* Mg4Bi2O [I4/mmm]: MACE-MPA-0 (machine-learned potential) lowest Γ-point phonon frequency excluding acoustic modes (imaginary reported as negative) 54.68 cm⁻¹
* Zr4PdNi [I422]: DFT (PBEsol) mean density of states in a window of roughly ±0.2 eV centred on E_F 1.111 states/eV per atom, polycrystalline shear modulus in the Voigt-Reuss-Hill approximation 22.02 GPa, VRH-averaged elastic modulus E 62.60 GPa, C11 178.8 GPa, C12 134.0 GPa, C13 96.15 GPa
* CdZn5S6 [R3], +4.5% uniaxial deformation along [11-20]: hybrid DFT (HSE06) strain averaged over the two transverse directions -1.299 %
* YSc2S3 [P-3m1]: DFT (PBEsol) K_0 107 GPa
* Sn2N3O10 [Cm]: DFT (LDA) mean density of states in a window of roughly ±0.4 eV centred on E_F 0.245 states/eV per atom
* Cs2UO4 [I4/mmm]: DFT (PBEsol) (remark: without LO-TO splitting) ω_max(Γ) 661 cm⁻¹
* La2NiAl4Ge2 [I4/mmm], (100)-plane biaxial strain: +2.4%: DFT (r2SCAN) lattice parameter c 20.45 Å, density 5.231 g/cc, mean nearest-neighbour distance 2.692 Å, smallest first-neighbour distance of lanthanum 3.091 Å, d_max from La to its first coordination shell 3.361 Å, out-of-plane strain ε_⊥ for the (100) orientation -1.387 %
* Sc4Mn4PbSi3 [I4mm], spins alternating (101) planes: DFT (r2SCAN) net magnetic moment μ 0.00 Bohr magnetons per atom
* V5Ru4Co [P4/mmm], -0.75% biaxial strain in the (001) plane: DFT (PBEsol) cell volume per atom 12.7 Å^3/atom
* CaH4O2Br2 [C2/m]: DFT (PBEsol) (remark: without LO-TO splitting) ω_max(Γ) 3415 cm⁻¹
* C4H6S2 [P21/c]: HSE06+D3 cell volume per atom 12.1 Å^3/atom
* Si4H8N2S2 [C2/c]: hybrid DFT (HSE06) computed direct gap E_g,dir 4.824 eV